Relaxed structures from a DFT study of SiH2Cl2 adsorbed on Si-terminated CoSi2(111) precovered with 4.0 (Cp) per nm²

They can include metastable forms and reference structures, such as a clean host or a free molecule. Learned potentials proposed many of the starting structures, and made any amorphous part.

A slab (C30Cl2Co48H32Si97), relaxed in rev-vdW-DF2 with the first 72 atoms held:
209
Lattice="13.1029 0 0 -6.5515 11.3475 0 0 0 30" pbc="T T F"
Si 4.368 0 6
Si 10.919 0 6
Si 1.092 1.891 6
Si 7.643 1.891 6
Si -2.184 3.783 6
Si 4.368 3.783 6
Si 1.092 5.674 6
Si 7.643 5.674 6
Si -2.184 7.565 6
Si 4.368 7.565 6
Si -5.46 9.456 6
Si 1.092 9.456 6
Co 2.184 0 6.772
Co 8.735 0 6.772
Co -1.092 1.891 6.772
Co 5.46 1.891 6.772
Co 2.184 3.783 6.772
Co 8.735 3.783 6.772
Co -1.092 5.674 6.772
Co 5.459 5.674 6.772
Co -4.368 7.565 6.772
Co 2.184 7.565 6.772
Co -1.092 9.456 6.772
Co 5.459 9.456 6.772
Si 0 0 7.544
Si 6.551 0 7.544
Si 3.276 1.891 7.544
Si 9.827 1.891 7.544
Si 0 3.783 7.544
Si 6.551 3.783 7.544
Si -3.276 5.674 7.544
Si 3.276 5.674 7.544
Si 0 7.565 7.544
Si 6.551 7.565 7.544
Si -3.276 9.456 7.544
Si 3.276 9.456 7.544
Si 2.184 0 9.088
Si 8.735 0 9.088
Si -1.092 1.891 9.088
Si 5.46 1.891 9.088
Si 2.184 3.783 9.088
Si 8.735 3.783 9.088
Si -1.092 5.674 9.088
Si 5.459 5.674 9.088
Si -4.368 7.565 9.088
Si 2.184 7.565 9.088
Si -1.092 9.456 9.088
Si 5.459 9.456 9.088
Co 0 0 9.861
Co 6.551 0 9.861
Co 3.276 1.891 9.861
Co 9.827 1.891 9.861
Co 0 3.783 9.861
Co 6.551 3.783 9.861
Co -3.276 5.674 9.861
Co 3.276 5.674 9.861
Co 0 7.565 9.861
Co 6.551 7.565 9.861
Co -3.276 9.456 9.861
Co 3.276 9.456 9.861
Si 4.368 0 10.633
Si 10.919 0 10.633
Si 1.092 1.891 10.633
Si 7.643 1.891 10.633
Si -2.184 3.783 10.633
Si 4.368 3.783 10.633
Si 1.092 5.674 10.633
Si 7.643 5.674 10.633
Si -2.184 7.565 10.633
Si 4.368 7.565 10.633
Si -5.46 9.456 10.633
Si 1.092 9.456 10.633
Si 6.551 0.006 12.178
Si 3.272 1.871 12.181
Si 9.847 1.897 12.169
Si 0.002 3.768 12.168
Si 6.548 3.81 12.168
Si -3.258 5.682 12.18
Si 3.28 5.677 12.18
Si 6.554 7.549 12.171
Si -0.006 7.586 12.168
Si -3.258 9.448 12.183
Si 3.272 9.468 12.18
Si 6.548 11.346 12.175
Co 7.653 1.921 12.896
Co -2.161 3.77 12.943
Co 4.37 3.78 12.941
Co 1.075 5.685 12.896
Co 4.368 7.567 12.944
Co -5.457 9.454 12.916
Co 10.931 0.022 12.996
Co 1.072 1.884 12.989
Co 7.656 5.674 12.976
Co -2.156 7.583 13.002
Co 1.063 9.466 12.988
Co -2.164 11.325 12.982
Si 8.729 0.022 13.628
Si 2.184 3.79 13.628
Si 5.461 1.899 13.659
Si 8.743 3.797 13.698
Si -1.086 5.682 13.709
Si 5.463 5.673 13.718
Si -4.36 7.564 13.657
Si 2.183 7.577 13.663
Si 5.467 9.447 13.662
Si -4.366 11.329 13.665
Si -1.078 1.879 13.806
Si -1.086 9.459 13.833
Si 7.615 1.909 15.154
Si -2.176 3.785 15.181
Si 1.111 5.696 15.154
Si 7.63 9.44 15.238
Si 1.114 1.806 15.326
Si 4.384 3.765 15.282
Si 7.603 5.623 15.324
Si -2.085 7.548 15.338
Si 4.378 7.543 15.292
Si 1.085 9.432 15.336
Si -2.167 11.335 15.315
Si 4.461 11.294 15.334
Co 8.763 0.013 15.879
Co 5.469 1.891 15.944
Co 2.176 3.769 15.889
Co -4.326 7.54 15.918
Co 2.182 7.547 15.937
Co 5.489 9.392 15.927
Co -4.342 11.301 15.933
Co 8.765 3.724 16.026
Co -1.038 5.616 16.053
Co 5.399 5.651 16.07
Co -1.071 1.872 16.269
Co -1.06 9.474 16.314
Si 9.791 1.851 16.452
Si 0.074 3.793 16.466
Si 6.646 0.112 16.584
Si 3.198 5.659 16.573
Si -3.326 9.419 16.595
Si 6.58 3.74 16.743
Si -3.293 5.701 16.678
Si 6.625 7.549 16.738
Si 3.291 1.921 16.803
Si 0.089 7.476 16.816
Si 3.29 9.469 16.77
Si -6.481 11.236 16.892
C 9.778 3.229 18.009
C -1.168 4.512 18.001
C 10.976 2.236 18.068
C -0.863 2.983 18.065
C 10.396 4.642 18.182
C 5.348 5.642 18.152
C -0.597 9.357 18.308
C -2.068 9.436 18.373
H 1.767 9.28 18.466
C 6.161 4.405 18.552
C 6.183 6.86 18.552
H 7.836 8.986 18.609
H 10.882 1.383 18.748
H 9.009 2.977 18.749
H -0.577 5.053 18.748
H 4.36 5.631 18.654
C -0.209 7.959 18.744
C 2.809 9.534 18.703
H -0.014 10.189 18.724
H -2.517 10.388 18.672
H 2.241 1.202 18.824
C 3.075 1.932 18.777
H -0.087 2.652 18.765
H 5.499 10.3 18.828
C 6.486 10.794 18.867
H 5.584 3.6 19.023
H 5.63 7.678 19.036
H 8.981 0.382 19.131
H 1.864 3.85 19.051
C -2.504 8.208 19.063
H 10.147 5.042 19.18
C -5.508 9.865 19.203
C -1.445 7.397 19.298
H 0.712 7.826 19.322
H -3.536 7.989 19.316
C 2.67 3.216 19.415
C 7.268 4.945 19.367
C 7.288 6.298 19.357
H 3.483 7.468 19.368
H 4.798 0.575 19.454
C 2.877 10.798 19.474
C 4.214 1.476 19.621
C 3.425 8.53 19.601
H -1.499 6.444 19.817
H 7.969 4.322 19.924
H 8.003 6.913 19.905
C 0.002 0.462 19.953
H 12.376 1.248 20.122
C -4.853 10.312 20.312
C 3.467 3.459 20.492
C 4.425 2.374 20.623
C 3.847 9.152 20.741
C 3.495 10.558 20.666
C 1.038 0.163 20.788
H -3.979 9.857 20.778
H 3.416 4.332 21.145
H 5.198 2.308 21.388
H 3.695 11.292 21.448
Cl -1.782 3.664 21.533
Cl 0.825 5.799 21.586
H 4.361 8.679 21.578
H 1.334 0.725 21.673
H 0.924 3 22.319
Si -0.005 4.14 22.474
H -0.317 4.476 23.883

A slab (C30Cl2Co48H32Si97), relaxed in rev-vdW-DF2 with the first 72 atoms held:
209
Lattice="13.1029 0 0 -6.5515 11.3475 0 0 0 30" pbc="T T F"
Si 4.368 0 6
Si 10.919 0 6
Si 1.092 1.891 6
Si 7.643 1.891 6
Si -2.184 3.783 6
Si 4.368 3.783 6
Si 1.092 5.674 6
Si 7.643 5.674 6
Si -2.184 7.565 6
Si 4.368 7.565 6
Si -5.46 9.456 6
Si 1.092 9.456 6
Co 2.184 0 6.772
Co 8.735 0 6.772
Co -1.092 1.891 6.772
Co 5.46 1.891 6.772
Co 2.184 3.783 6.772
Co 8.735 3.783 6.772
Co -1.092 5.674 6.772
Co 5.459 5.674 6.772
Co -4.368 7.565 6.772
Co 2.184 7.565 6.772
Co -1.092 9.456 6.772
Co 5.459 9.456 6.772
Si 0 0 7.544
Si 6.551 0 7.544
Si 3.276 1.891 7.544
Si 9.827 1.891 7.544
Si 0 3.783 7.544
Si 6.551 3.783 7.544
Si -3.276 5.674 7.544
Si 3.276 5.674 7.544
Si 0 7.565 7.544
Si 6.551 7.565 7.544
Si -3.276 9.456 7.544
Si 3.276 9.456 7.544
Si 2.184 0 9.088
Si 8.735 0 9.088
Si -1.092 1.891 9.088
Si 5.46 1.891 9.088
Si 2.184 3.783 9.088
Si 8.735 3.783 9.088
Si -1.092 5.674 9.088
Si 5.459 5.674 9.088
Si -4.368 7.565 9.088
Si 2.184 7.565 9.088
Si -1.092 9.456 9.088
Si 5.459 9.456 9.088
Co 0 0 9.861
Co 6.551 0 9.861
Co 3.276 1.891 9.861
Co 9.827 1.891 9.861
Co 0 3.783 9.861
Co 6.551 3.783 9.861
Co -3.276 5.674 9.861
Co 3.276 5.674 9.861
Co 0 7.565 9.861
Co 6.551 7.565 9.861
Co -3.276 9.456 9.861
Co 3.276 9.456 9.861
Si 4.368 0 10.633
Si 10.919 0 10.633
Si 1.092 1.891 10.633
Si 7.643 1.891 10.633
Si -2.184 3.783 10.633
Si 4.368 3.783 10.633
Si 1.092 5.674 10.633
Si 7.643 5.674 10.633
Si -2.184 7.565 10.633
Si 4.368 7.565 10.633
Si -5.46 9.456 10.633
Si 1.092 9.456 10.633
Si 6.551 0.006 12.178
Si 3.271 1.871 12.181
Si 9.847 1.897 12.169
Si 0.002 3.768 12.168
Si 6.548 3.81 12.168
Si -3.258 5.682 12.18
Si 3.28 5.677 12.18
Si 6.554 7.549 12.171
Si -0.006 7.586 12.168
Si -3.258 9.448 12.183
Si 3.272 9.467 12.18
Si 6.548 11.345 12.175
Co 7.653 1.921 12.895
Co -2.161 3.769 12.943
Co 4.37 3.779 12.94
Co 1.075 5.685 12.896
Co 4.367 7.566 12.944
Co -5.458 9.454 12.916
Co 10.931 0.022 12.996
Co 1.072 1.884 12.989
Co 7.656 5.674 12.976
Co -2.157 7.582 13.002
Co 1.063 9.466 12.988
Co -2.164 11.324 12.982
Si 8.729 0.022 13.628
Si 2.184 3.789 13.629
Si 5.461 1.899 13.659
Si 8.743 3.797 13.698
Si -1.086 5.681 13.71
Si 5.463 5.672 13.718
Si -4.361 7.564 13.657
Si 2.183 7.577 13.663
Si 5.467 9.446 13.662
Si -4.367 11.329 13.665
Si -1.079 1.879 13.806
Si -1.086 9.458 13.832
Si 7.615 1.908 15.154
Si -2.176 3.784 15.181
Si 1.111 5.695 15.154
Si 7.63 9.439 15.238
Si 1.113 1.805 15.326
Si 4.383 3.764 15.282
Si 7.602 5.622 15.324
Si -2.086 7.547 15.338
Si 4.377 7.542 15.293
Si 1.085 9.431 15.336
Si -2.167 11.334 15.315
Si 4.461 11.293 15.334
Co 8.762 0.012 15.878
Co 5.469 1.89 15.944
Co 2.176 3.768 15.89
Co -4.327 7.539 15.918
Co 2.182 7.545 15.937
Co 5.488 9.391 15.926
Co -4.343 11.3 15.932
Co 8.765 3.723 16.026
Co -1.039 5.615 16.053
Co 5.399 5.65 16.07
Co -1.071 1.871 16.269
Co -1.061 9.473 16.314
Si 9.79 1.85 16.452
Si 0.073 3.792 16.466
Si 6.645 0.111 16.583
Si 3.198 5.658 16.574
Si -3.327 9.418 16.596
Si 6.58 3.739 16.743
Si 9.81 5.7 16.678
Si 6.625 7.548 16.738
Si 3.291 1.919 16.802
Si 0.089 7.475 16.817
Si 3.289 9.468 16.77
Si -6.482 11.236 16.892
C 9.777 3.227 18.009
C -1.169 4.511 18.002
C 10.976 2.234 18.068
C -0.864 2.981 18.065
C 10.395 4.64 18.182
C 5.347 5.64 18.152
C -0.599 9.357 18.308
C -2.07 9.435 18.373
H 1.764 9.282 18.465
C 6.161 4.404 18.552
C 6.182 6.858 18.552
H 7.832 8.984 18.609
H 10.881 1.382 18.747
H 9.008 2.976 18.749
H -0.578 5.052 18.749
H 4.358 5.628 18.655
C -0.211 7.959 18.744
C 2.808 9.532 18.703
H -0.017 10.189 18.724
H -2.52 10.387 18.672
H 2.245 1.196 18.824
C 3.077 1.927 18.777
H -0.087 2.65 18.765
H 5.497 10.3 18.828
C 6.485 10.794 18.867
H 5.584 3.598 19.022
H 5.627 7.676 19.035
H 8.984 0.38 19.134
H 1.862 3.843 19.054
C -2.506 8.207 19.062
H 10.146 5.04 19.18
C -5.511 9.863 19.203
C -1.446 7.396 19.298
H 0.71 7.827 19.323
H -3.538 7.988 19.316
H 4.805 0.573 19.45
C 2.671 3.21 19.416
C 7.267 4.944 19.367
C 7.286 6.297 19.358
H 3.476 7.463 19.364
C 2.878 10.795 19.475
C 4.218 1.472 19.619
C 3.421 8.525 19.599
H -1.5 6.443 19.817
H 7.969 4.321 19.925
H 8.001 6.912 19.906
C 0.001 0.46 19.953
H 12.376 1.247 20.122
C -4.856 10.309 20.313
C 3.468 3.454 20.494
C 4.428 2.37 20.622
C 3.844 9.144 20.739
C 3.496 10.551 20.667
C 1.037 0.16 20.788
H -3.983 9.853 20.779
H 3.415 4.325 21.147
H 5.202 2.305 21.386
H 3.698 11.283 21.45
Cl -1.787 3.653 21.536
Cl 0.821 5.785 21.575
H 4.357 8.669 21.576
H 1.333 0.722 21.674
H 0.92 2.988 22.317
Si -0.008 4.13 22.471
H -0.316 4.471 23.88
